With r2SCAN meta-GGA, we obtain for Sr2C3 (C2/m) a formation energy of -0.17 eV per atom.

Calculations on Ca₄TiSnGe₄F₃₀ (R-3, rhombohedral) with r2SCAN meta-GGA yield a formation energy of -3.27 eV per atom.

Calculations on Sc₆Ni₁₅Si₇ (R3m, rhombohedral) with r2SCAN meta-GGA yield a formation energy of -0.74 eV per atom.

Calculations on SrLa11Mo11TcN36 (P1) with HSEsol yield a formation energy of -0.93 eV per atom.

Calculations on Mn₅Co₂₄ (I-43m, cubic) with r2SCAN meta-GGA yield a formation energy of -0.06 eV per atom.

With r2SCAN+rVV10, we obtain for LiCuGaAlS₄ (I-4, tetragonal) a formation energy of -1.08 eV per atom.

With vdW-DF-cx, we obtain for Ti₂Bi₂N (R-3m, rhombohedral) a formation energy of -0.88 eV per atom.

Calculations on magnesium metastannate (R3c, rhombohedral) with HSE06 hybrid DFT yield a formation energy of -2.13 eV per atom.

With r2SCAN meta-GGA, we obtain for CaLaMgTaO₆ (Pc, monoclinic) a formation energy of -3.40 eV per atom.

Calculations on Sc4WC4Te (R-3m) with r2SCAN meta-GGA yield a formation energy of -0.63 eV per atom.

With r2SCAN+rVV10, we obtain for Hg₄SeS₃ (Pmn2₁, orthorhombic) a formation energy of -0.20 eV per atom.

With r2SCAN meta-GGA, we obtain for MoAs2Se (P-1) a formation energy of -0.34 eV per atom.

With r2SCAN meta-GGA, we obtain for YHf₇S₁₂ (C2/m, monoclinic) a formation energy of -1.84 eV per atom.

Calculations on Li₂SiTeS₂ (Cmc2₁, orthorhombic) with HSE06+D3 yield a formation energy of -1.01 eV per atom.

Calculations on IrAu₁₅Al₃₂ (Im-3m, cubic) with r2SCAN meta-GGA yield a formation energy of -0.51 eV per atom.

With r2SCAN+rVV10, we obtain for Ca4Al2Sb2Te3 (R-3m) a formation energy of -1.28 eV per atom.